DFT results

HISS run on O vacancy with added 2 F near the interface of SiO2 on Si(001) (model 2), 0.8 Å into the Si from interface 1 (remark: one site in one model; shallow levels aren't counted) finished: defect charge stable across the Si bandgap = 0.00 e
TASK run on an O vacancy near the interface of HfO2/SiO2 on Si(001) (model 2), 1.0 Å into the amorphous SiO2 from interface 3, the second interface of SiO2 with HfO2, at a site bonded to 2 Si (remark: one site in one model; shallow levels aren't counted) finished: defect charge stable across the Si bandgap = 0.00 e